Computed values

## Pd5SnSi (P4/mmm), neutral Pd vacancy (12-fold site), 28-atom cell, from the pure elements
SCAN+rVV10 results
remark: doubtful: it includes the strain energy of another functional's geometry
formation enthalpy: 1.30 eV

## TlMnAlF6 (P312), He_i^× defect, 27-atom cell
vdW-DF2 results
total magnetic moment per cell: 15 μ_B
maximum local spin moment: 4.547 μ_B

## orthorhombic perovskite lanthanum manganese oxide, v_La^× defect, 40-atom cell
r²SCAN results
mean outward relaxation of the nearest neighbours around the defect: 0.216 angstrom
maximum host-atom displacement Δr_max: 0.383 angstrom

## CuAl5 (101) surface (P4/mmm), 8.2 Å film
r²SCAN results
work function Φ: 3.91 eV

## Ba4InO (001) surface (I4_1/a), 9.0 Å film
GGA-PBEsol results
specific surface energy: 0.37 J/m²

## indium orthoarsenate (100) surface (I4_1/amd), 10.3 Å film
WC results
electron affinity: 5.95 eV

## BaGeAs (P-6m2), (11-20) surface, 18.3 Å film
r2SCAN+SOC results
remark: doubtful: it includes the strain energy of another functional's geometry
specific surface energy: 0.12 J/m²

## V4Pt (10-11) surface (R-3m), 7.0 Å film
TASK results
electronic density of states near the Fermi level (within about 0.2 eV): 0.934 states/eV per atom

## Pt2CuAl6 (Immm), Al_Pt^× defect, 36-atom cell
r2SCAN+D3(BJ) results
electronic density of states near the Fermi level (within about 0.4 eV): 0.340 states/eV per atom

## BaCu2Si (100) surface (Pmmn), 6.2 Å film
GAM results
electronic density of states near the Fermi level (within about 0.2 eV): 0.530 states/eV per atom

## In4GeS3 (Pmmn), Au substituting for Ge, 1 in 4
SG4 results
electronic density of states near the Fermi level (within about 0.4 eV): 0.196 states/eV per atom

## MgBi2O6 (P4_2/mnm), Cl_O defect (site 2 of 2), 1 in 24
HSE06 results
calculated widest DOS gap near the Fermi level EF: 0.543 eV
calculated E_LUMO − E_HOMO: 0.000 eV
measured: MgBi2O6 (P42/mnm): band gap 1.8 eV (approximate, n-type conducting)

## AuAl (001) surface (P4/nmm), 21.0 Å film
r²SCAN results
mean nearest-neighbour (NN) spacing: 2.560 angstrom
vertical distance between the film's topmost and bottommost nuclei: 18.97 angstrom
shortest interatomic distance: 2.479 angstrom

## Sc2SbS (11-20) surface (R-3m), 9.5 Å film
HSE06 results
calculated band-gap energy: 0.00 eV

## Ti2CrCo (P4/mmm), (110) surface, 10.4 Å film
GGA-PBEsol results
work function Φ: 4.34 eV

## NbIr (Pmma), (100) surface, 6.8 Å film
HSE06 results
remark: doubtful: it includes the strain energy of another functional's geometry
specific surface energy: 2.63 J/m²